Computed values

compound, case, functional, remark, result
gas-phase insertion Pt(CH3)3Cp + SiF2 → Pt(SiF2CH3)(CH3)2Cp, -, r²SCAN-D4//ωB97X-D3(BJ), the same calculation in ωB97M-V missed its lab check on activation energies; spin-contaminated, "activation enthalpy at 298 K (from separated reactants, singlet path) 27.9 kJ/mol"
homogeneous gas-phase protolytic reaction between SiCl3OCH3 and CH3OH producing SiCl2(OCH3)2 and HCl, -, r²SCAN-D4//ωB97X-D3(BJ), the same calculation in ωB97M-V missed its lab check on activation energies, "activation enthalpy at 298 K (from separated reactants, singlet path) 50.8 kJ/mol"
gas-phase abstraction Cu(P(CH3)3)(acac) + NH2 → Cu(CH3C(O)CHC(CH2)O)(P(CH3)3) + NH3, acac: acetylacetonate, ωB97M-V//ωB97X-D3(BJ), this method missed its lab check on activation energies, "activation enthalpy at 298 K (from separated reactants, doublet path) 27.2 kJ/mol"
exchange reaction Si(OCH3)4(g) + Zn(C2H5)2(g) → Si(CH2CH3)(OCH3)3(g) + Zn(C2H5)(CH3O)(g), -, ωB97M-V//ωB97X-D3(BJ), not checked against measurements, "activation enthalpy at 298 K (from separated reactants, singlet path) 67.5 kJ/mol"
gas-phase reaction MoOF4 + (CH3)2NNH2 → MoO(CH3N(CH3)NH)F3 + HF, -, PW6B95-D3(BJ)//ωB97X-D3(BJ), the same calculation in ωB97M-V missed its lab check on activation energies, "activation enthalpy at 298 K (from separated reactants, singlet path) -31.8 kJ/mol"
the gas-phase abstraction Pt(CH3)2(CO)2 + CH3 → Pt(CH2)(CH3)(CO)2 + CH4, -, r²SCAN-D4//ωB97X-D3(BJ), the same calculation in ωB97M-V missed its lab check on activation energies, "activation enthalpy at 298 K (from separated reactants, doublet path) 28.5 kJ/mol"
exchange reaction In(CH3)3(g) + GeH4(g) → InH(CH3)2(g) + GeH3CH3(g), -, PBE0-D3(BJ)//ωB97X-D3(BJ), not checked against measurements, "activation enthalpy at 298 K (from separated reactants, singlet path) 131.3 kJ/mol"
homogeneous gas-phase protolytic reaction between NbCl4I and HI producing NbCl3I2 and HCl, -, PW6B95-D3(BJ)//ωB97X-D3(BJ), the same calculation in ωB97M-V missed its lab check on activation energies, "activation enthalpy at 298 K (from separated reactants, singlet path) 18.9 kJ/mol"
exchange reaction BHBr2(g) + SiH4(g) → BH2Br(g) + SiH3Br(g), -, r²SCAN-D4//ωB97X-D3(BJ), not checked against measurements, "activation enthalpy at 298 K (from separated reactants, singlet path) 63.0 kJ/mol"
the gas-phase ligand exchange WH2(CH3)4 + SiH4 → WH3(CH3)3 + SiH3CH3, -, PBE0-D3(BJ)//ωB97X-D3(BJ), "not checked against measurements; part of the path wasn't followed, so the barrier may be higher", "activation enthalpy at 298 K (from separated reactants, singlet path) 31.1 kJ/mol"
gas-phase abstraction Ti(N(CH3)2)2Cl2 + SiCl3 → Ti(N(CH3)2)2Cl + SiCl4, -, PBE0-D3(BJ)//ωB97X-D3(BJ), the same calculation in ωB97M-V missed its lab check on activation energies, "activation enthalpy at 298 K (from separated reactants, doublet path) -8.0 kJ/mol"
homogeneous gas-phase protolytic reaction between Ta(CH3)3Cl2 and HCl producing Ta(CH3)2Cl3 and CH4, -, CCSD(T)//ωB97X-D3(BJ), "the same calculation in ωB97M-V missed its lab check on activation energies; its basis overbinds saddles with such heavy atoms, so the barrier is probably too low", "activation enthalpy at 298 K (from separated reactants, singlet path) 29.1 kJ/mol"
the gas-phase protolysis GeCl4 + H2O2 → GeCl3OOH + HCl, -, CCSD(T)//ωB97X-D3(BJ), "the same calculation in ωB97M-V missed its lab check on activation energies; its basis overbinds saddles with such heavy atoms, so the barrier is probably too low", "activation enthalpy at 298 K (from separated reactants, singlet path) 100.1 kJ/mol"
homogeneous gas-phase protolytic reaction between WO2Cl2 and H2O2 producing WO2(OOH)Cl and HCl, -, PW6B95-D3(BJ)//ωB97X-D3(BJ), the same calculation in ωB97M-V missed its lab check on activation energies, "activation enthalpy at 298 K (from separated reactants, singlet path) 40.2 kJ/mol"
gas-phase protolysis Si(CH3)(N(CH3)2)(NH2)2 + NH3 → Si(N(CH3)2)(NH2)3 + CH4, -, CCSD(T)//ωB97X-D3(BJ), the same calculation in ωB97M-V missed its lab check on activation energies, "activation enthalpy at 298 K (from separated reactants, singlet path) 186.3 kJ/mol"
gas-phase reaction of Pt(CH3)2(COD) and BCl3 yielding Pt(CH3)(COD)Cl and BCl2CH3, "cod: 1,5-cyclooctadiene", r²SCAN-D4//ωB97X-D3(BJ), not checked against measurements; a far lower saddle may exist, "activation enthalpy at 298 K (from separated reactants, singlet path) 22.2 kJ/mol"
bimolecular oxidative-addition reaction between RhCl(CO)(g) and HBr(g) producing RhHBrCl(CO)(g), -, PW6B95-D3(BJ)//ωB97X-D3(BJ), the same calculation in ωB97M-V missed its lab check on activation energies, "activation enthalpy at 298 K (from separated reactants, triplet path) 8.0 kJ/mol"
homogeneous gas-phase protolytic reaction between Ti(CH3)Cl3 and HI producing Ti(CH3)Cl2I and HCl, -, r²SCAN-D4//ωB97X-D3(BJ), the same calculation in ωB97M-V missed its lab check on activation energies, "activation enthalpy at 298 K (from separated reactants, singlet path) 43.3 kJ/mol"
formation of Ir(CO)3 and SiH3Cl from IrCl(CO)3 and SiH3 via gas-phase abstraction, -, PBE0-D3(BJ)//ωB97X-D3(BJ), the same calculation in ωB97M-V missed its lab check on activation energies; the saddle lies below the separated products; strong spin-orbit coupling is left out, "activation enthalpy at 298 K (from separated reactants, doublet path) -68.1 kJ/mol"
formation of AlH(CH2)(CH3) and CHF3 from AlH(CH3)2 and CF3 via gas-phase abstraction, -, CCSD(T)//ωB97X-D3(BJ), the same calculation in ωB97M-V missed its lab check on activation energies, "activation enthalpy at 298 K (from separated reactants, doublet path) 31.1 kJ/mol"
protonolysis reaction Ti(CH3)Cl3 + (CH3)2NNH2 → Ti(CH3N(CH3)NH)(CH3)Cl2 + HCl in the gas phase, -, ωB97M-V//ωB97X-D3(BJ), this method missed its lab check on activation energies, "activation enthalpy at 298 K (from separated reactants, singlet path) 18.3 kJ/mol"
gas-phase protolysis MoH2Cp2 + (CH3)3CNH2 → MoH((CH3)3CNH)Cp2 + H2, -, r²SCAN-D4//ωB97X-D3(BJ), the same calculation in ωB97M-V missed its lab check on activation energies, "activation enthalpy at 298 K (from separated reactants, singlet path) 264.6 kJ/mol"
protonolysis reaction In(CH3)3 + CH3CH(CH3)OH → In(CH3CH(CH3)O)(CH3)2 + CH4 in the gas phase, -, CCSD(T)//ωB97X-D3(BJ), "the same calculation in ωB97M-V missed its lab check on activation energies; its basis overbinds saddles with such heavy atoms, so the barrier is probably too low", "activation enthalpy at 298 K (from separated reactants, singlet path) 22.3 kJ/mol"
bimolecular oxidative-addition reaction between Pt(CH3)2(CO)2(g) and CH3OH(g) producing PtH(CH3O)(CH3)2(CO)2(g), -, r²SCAN-D4//ωB97X-D3(BJ), the same calculation in ωB97M-V missed its lab check on activation energies, "activation enthalpy at 298 K (from separated reactants, singlet path) 240.0 kJ/mol"
"gas-phase abstraction by O from Al(CH3CH(CH3)O)(CH3)2, giving Al(CH3C(CH3)O)(CH3)2 + OH", -, PBE0-D3(BJ)//ωB97X-D3(BJ), the same calculation in ωB97M-V missed its lab check on activation energies; the saddle lies below the separated products, "activation enthalpy at 298 K (from separated reactants, triplet path) -145.7 kJ/mol"
gas-phase abstraction Ti(N(CH3)2)2Cl2 + CH3 → Ti(N(CH3)2)2Cl + CH3Cl, -, ωB97M-V//ωB97X-D3(BJ), this method missed its lab check on activation energies, "activation enthalpy at 298 K (from separated reactants, doublet path) 84.5 kJ/mol"
gas-phase protolysis Ru(Me-amd)2(CO)2 + (CH3)2NNH2 → Ru(CH3N(CH3)NH)(Me-amd)(CO)2 + HMe-amd, "HMe-amd: N,N'-dimethylacetamidine, Me-amd: N,N'-dimethylacetamidinate", r²SCAN-D4//ωB97X-D3(BJ), the same calculation in ωB97M-V missed its lab check on activation energies; the saddle lies below the separated products, "activation enthalpy at 298 K (from separated reactants, singlet path) -41.4 kJ/mol"
the gas-phase ligand exchange Al(CH3)2Cl + GeH4 → AlH(CH3)Cl + GeH3CH3, -, ωB97M-V//ωB97X-D3(BJ), not checked against measurements, "activation enthalpy at 298 K (from separated reactants, singlet path) 120.9 kJ/mol"
"gas-phase oxidative addition of NH3 to the iridium complex Ir(hfac)(CO)2, yielding IrH(hfac)(NH2)(CO)2", hfac: hexafluoroacetylacetonate, r²SCAN-D4//ωB97X-D3(BJ), the same calculation in ωB97M-V missed its lab check on activation energies, "activation enthalpy at 298 K (from separated reactants, singlet path) 120.3 kJ/mol"
the gas-phase oxidative addition Ir(CH2CHCH2)(CO)2 + H2O → IrH(CH2CHCH2)(OH)(CO)2, -, PW6B95-D3(BJ)//ωB97X-D3(BJ), the same calculation in ωB97M-V missed its lab check on activation energies, "activation enthalpy at 298 K (from separated reactants, singlet path) 150.4 kJ/mol"
homogeneous gas-phase protolytic reaction between W(OH)2F4 and H2O producing W(OH)3F3 and HF, -, r²SCAN-D4//ωB97X-D3(BJ), the same calculation in ωB97M-V missed its lab check on activation energies, "activation enthalpy at 298 K (from separated reactants, singlet path) 40.1 kJ/mol"
the gas-phase protolysis Al(C2H5)2Cl + HCl → Al(C2H5)Cl2 + C2H6, -, PBE0-D3(BJ)//ωB97X-D3(BJ), the same calculation in ωB97M-V missed its lab check on activation energies, "activation enthalpy at 298 K (from separated reactants, singlet path) -12.8 kJ/mol"